DFT results

Compound  Symmetry  Functional  Result
Hf3Au2In3  P-62m  DFT (r2SCAN)  Hf 5d orbital occupancy per atom 3.1; occupied Hf 5d band centre relative to EF -2.42 eV; Au 5d orbital occupancy per atom 9.4; occupied Au 5d band centre relative to EF -5.69 eV; In 5s orbital occupancy per atom 1.1; occupied In 5s band centre relative to EF -6.05 eV
ScRu2Al10  Cmcm  DFT (r2SCAN)  Sc 3d orbital occupancy per atom 1.9; occupied Sc 3d band centre relative to EF -1.89 eV; Ru 4d orbital occupancy per atom 7.7; occupied Ru 4d band centre relative to EF -2.83 eV; Al 3p orbital occupancy per atom 2.1; occupied Al 3p band centre relative to EF -4.02 eV
La3Cu2Si3  Cmcm  DFT (r2SCAN)  Si 3p orbital occupancy per atom 3.1; occupied Si 3p band centre relative to EF -2.38 eV
SrIrAl4  Cmcm  DFT (r2SCAN)  Ir 5d orbital occupancy per atom 8.3; occupied Ir 5d band centre relative to EF -3.08 eV; Al 3p orbital occupancy per atom 2.2; occupied Al 3p band centre relative to EF -2.87 eV
tetragonal Nb5GaP2  I4/mcm  DFT (r2SCAN)  Nb 4d orbital occupancy per atom 4.3; occupied Nb 4d band centre relative to EF -2.76 eV; Ga 4s orbital occupancy per atom 1.1; occupied Ga 4s band centre relative to EF -7.38 eV; Ga 4p orbital occupancy per atom 2.4; occupied Ga 4p band centre relative to EF -2.77 eV
Sc6HfZr3  P21/m  DFT (r2SCAN)  Sc 3d orbital occupancy per atom 1.8; occupied Sc 3d band centre relative to EF -0.93 eV; Hf 5d orbital occupancy per atom 3.1; occupied Hf 5d band centre relative to EF -1.07 eV; Zr 4d orbital occupancy per atom 3.3; occupied Zr 4d band centre relative to EF -1.11 eV
monoclinic NaTlGe2Cl6  C2/c  r²SCAN+rVV10  Tl 6s orbital occupancy per atom 2.0; barycentre of the filled part of the Tl 6s band referenced to the valence band edge Ev -3.50 eV; Tl 6p orbital occupancy per atom 0.7; Ge 4s orbital occupancy per atom 1.8; barycentre of the filled part of the Ge 4s band referenced to the valence band edge Ev -5.47 eV; Ge 4p orbital occupancy per atom 1.7
V5Al3  I4/mmm  DFT (r2SCAN)  V 3d orbital occupancy per atom 4.0; occupied V 3d band centre relative to EF -1.59 eV; Al 3p orbital occupancy per atom 2.5; occupied Al 3p band centre relative to EF -3.33 eV
cubic Ca4Rh7P6  Im-3m  DFT (r2SCAN)  Rh 4d orbital occupancy per atom 8.4; occupied Rh 4d band centre relative to EF -2.88 eV; P 3p orbital occupancy per atom 3.8; occupied P 3p band centre relative to EF -4.16 eV
monoclinic HgMn5Cl12  C2/m  r²SCAN+U+rVV10  Hg 5d orbital occupancy per atom 10; barycentre of the filled part of the Hg 5d band referenced to the valence band edge Ev -5.71 eV; Mn 3d orbital occupancy per atom 5.2; barycentre of the filled part of the Mn 3d band referenced to the valence band edge Ev -2.78 eV; Cl 3p orbital occupancy per atom 5.6; barycentre of the filled part of the Cl 3p band referenced to the valence band edge Ev -2.50 eV
monoclinic (NH4)2Cu(PO3F)2·2H2O  C2/m  r²SCAN+U+rVV10  N 2p orbital occupancy per atom 4.2; barycentre of the filled part of the N 2p band referenced to the valence band edge Ev -7.56 eV; H 1s orbital occupancy per atom 0.4; barycentre of the filled part of the H 1s band referenced to the valence band edge Ev -7.64 eV; Cu 3d orbital occupancy per atom 9.1; barycentre of the filled part of the Cu 3d band referenced to the valence band edge Ev -3.16 eV
monoclinic K3NiPd3O8  C2/m  r²SCAN+U  K 3p orbital occupancy per atom 5.9; barycentre of the filled part of the K 3p band referenced to the valence band edge Ev -13.64 eV; Ni 3d orbital occupancy per atom 8.2; barycentre of the filled part of the Ni 3d band referenced to the valence band edge Ev -2.99 eV; Pd 4d orbital occupancy per atom 8.0; barycentre of the filled part of the Pd 4d band referenced to the valence band edge Ev -3.91 eV
La2MgTe4  I-42d  r²SCAN+rVV10  La 5d orbital occupancy per atom 1.9; La 4f orbital occupancy per atom 0.2; barycentre of the filled part of the La 4f band referenced to the valence band edge Ev -1.35 eV; Te 5s orbital occupancy per atom 1.7; barycentre of the filled part of the Te 5s band referenced to the valence band edge Ev -10.53 eV; Te 5p orbital occupancy per atom 4.7
Li4Y3ScS8  R-3m  DFT (r2SCAN)  Y 4d orbital occupancy per atom 1.8; Sc 3d orbital occupancy per atom 1.6; S 3p orbital occupancy per atom 4.9; barycentre of the filled part of the S 3p band referenced to the valence band edge Ev -1.83 eV
monoclinic C12H10Cl2N4Zn  C2/c  r²SCAN+rVV10  Zn 3d orbital occupancy per atom 10; barycentre of the filled part of the Zn 3d band referenced to the valence band edge Ev -4.98 eV; C 2p orbital occupancy per atom 2.8; barycentre of the filled part of the C 2p band referenced to the valence band edge Ev -4.97 eV; N 2p orbital occupancy per atom 3.5; barycentre of the filled part of the N 2p band referenced to the valence band edge Ev -5.44 eV
trigonal YMg3Al8  P3m1  DFT (r2SCAN)  Y 4d orbital occupancy per atom 2.5; occupied Y 4d band centre relative to EF -2.12 eV; Al 3p orbital occupancy per atom 2.5; occupied Al 3p band centre relative to EF -3.70 eV
YMgGa4  P-6m2  DFT (r2SCAN)  Y 4d orbital occupancy per atom 2.3; occupied Y 4d band centre relative to EF -2.79 eV; Ga 4s orbital occupancy per atom 1.1; occupied Ga 4s band centre relative to EF -6.99 eV; Ga 4p orbital occupancy per atom 2.3; occupied Ga 4p band centre relative to EF -3.69 eV
monoclinic Na3YNp2S6  C2/m  DFT (r2SCAN)  Y 4d orbital occupancy per atom 1.7; Np 6d orbital occupancy per atom 2.0; Np 5f orbital occupancy per atom 4.2; barycentre of the filled part of the Np 5f band referenced to the valence band edge Ev -0.73 eV; S 3p orbital occupancy per atom 4.8; barycentre of the filled part of the S 3p band referenced to the valence band edge Ev -3.35 eV
orthorhombic BaMg6Sn6  Immm  DFT (r2SCAN)  Ba 5p orbital occupancy per atom 6.0; occupied Ba 5p band centre relative to EF -13.85 eV; Sn 5s orbital occupancy per atom 1.8; occupied Sn 5s band centre relative to EF -7.29 eV; Sn 5p orbital occupancy per atom 3.5; occupied Sn 5p band centre relative to EF -2.46 eV
WPd3  Pmmn  DFT (r2SCAN)  W 5d orbital occupancy per atom 4.7; occupied W 5d band centre relative to EF -3.12 eV; Pd 4d orbital occupancy per atom 9.2; occupied Pd 4d band centre relative to EF -3.74 eV
Cu2HgSnTe2Se2  Fmm2  r²SCAN+rVV10  Cu 3d orbital occupancy per atom 9.8; occupied Cu 3d band centre relative to EF -2.25 eV; Hg 5d orbital occupancy per atom 10; occupied Hg 5d band centre relative to EF -7.35 eV; Sn 5s orbital occupancy per atom 1.4; occupied Sn 5s band centre relative to EF -8.35 eV
orthorhombic ZrRh4Si2  Pnma  DFT (r2SCAN)  Zr 4d orbital occupancy per atom 2.9; occupied Zr 4d band centre relative to EF -3.14 eV; Rh 4d orbital occupancy per atom 8.4; occupied Rh 4d band centre relative to EF -3.22 eV; Si 3p orbital occupancy per atom 2.7; occupied Si 3p band centre relative to EF -4.69 eV
hexagonal Nb4C3As  P63/mmc  DFT (r2SCAN)  Nb 4d orbital occupancy per atom 4.0; C 2p orbital occupancy per atom 3.2; occupied C 2p band centre relative to EF -4.57 eV; As 4s orbital occupancy per atom 1.5; occupied As 4s band centre relative to EF -12.01 eV; As 4p orbital occupancy per atom 3.5
trigonal Ba6PtTi5O18  P3m1  DFT (r2SCAN)  Ba 5p orbital occupancy per atom 5.9; barycentre of the filled part of the Ba 5p band referenced to the valence band edge Ev -10.86 eV; Pt 5d orbital occupancy per atom 7.6; barycentre of the filled part of the Pt 5d band referenced to the valence band edge Ev -3.75 eV; Ti 3d orbital occupancy per atom 2.0; barycentre of the filled part of the Ti 3d band referenced to the valence band edge Ev -3.42 eV
hexagonal SrRu2O6  P63/mcm  DFT (r2SCAN)  Ru 4d orbital occupancy per atom 5.6; barycentre of the filled part of the Ru 4d band referenced to the valence band edge Ev -4.24 eV; O 2p orbital occupancy per atom 4.9; barycentre of the filled part of the O 2p band referenced to the valence band edge Ev -3.42 eV
monoclinic La2CuPtO6  P21/m  r²SCAN+U  Pt 5d orbital occupancy per atom 7.6; barycentre of the filled part of the Pt 5d band referenced to the valence band edge Ev -3.76 eV; O 2p orbital occupancy per atom 4.9; barycentre of the filled part of the O 2p band referenced to the valence band edge Ev -3.05 eV
tetragonal Sr2Ag3AuGa4  P-4m2  DFT (r2SCAN)  Ga 4p orbital occupancy per atom 2.6; occupied Ga 4p band centre relative to EF -2.50 eV
monoclinic C6H18Cl4MnN2  P21/c  r²SCAN+rVV10  N 2p orbital occupancy per atom 3.9; barycentre of the filled part of the N 2p band referenced to the valence band edge Ev -8.28 eV; H 1s orbital occupancy per atom 0.6; barycentre of the filled part of the H 1s band referenced to the valence band edge Ev -6.27 eV; Mn 3d orbital occupancy per atom 5.2; barycentre of the filled part of the Mn 3d band referenced to the valence band edge Ev -1.94 eV
K2UWO6  I4/mmm  r²SCAN+U  K 3p orbital occupancy per atom 6.0; barycentre of the filled part of the K 3p band referenced to the valence band edge Ev -13.31 eV; U 6d orbital occupancy per atom 1.6; barycentre of the filled part of the U 6d band referenced to the valence band edge Ev -4.63 eV; U 5f orbital occupancy per atom 2.6; barycentre of the filled part of the U 5f band referenced to the valence band edge Ev -2.33 eV
cubic MgPt6Sb  Fm-3m  DFT (r2SCAN)  Pt 5d orbital occupancy per atom 9.1; occupied Pt 5d band centre relative to EF -3.45 eV; Sb 5s orbital occupancy per atom 1.6; occupied Sb 5s band centre relative to EF -10.60 eV; Sb 5p orbital occupancy per atom 2.9; occupied Sb 5p band centre relative to EF -6.34 eV
triclinic C32H30O8S2  P-1  r²SCAN+rVV10  C 2p orbital occupancy per atom 2.7; barycentre of the filled part of the C 2p band referenced to the valence band edge Ev -5.97 eV; H 1s orbital occupancy per atom 0.6; barycentre of the filled part of the H 1s band referenced to the valence band edge Ev -6.81 eV; O 2p orbital occupancy per atom 4.6; barycentre of the filled part of the O 2p band referenced to the valence band edge Ev -5.65 eV
monoclinic CH3OSCl  P21/c  r²SCAN+rVV10  S 3p orbital occupancy per atom 2.5; barycentre of the filled part of the S 3p band referenced to the valence band edge Ev -5.06 eV; Cl 3p orbital occupancy per atom 5.3; barycentre of the filled part of the Cl 3p band referenced to the valence band edge Ev -2.43 eV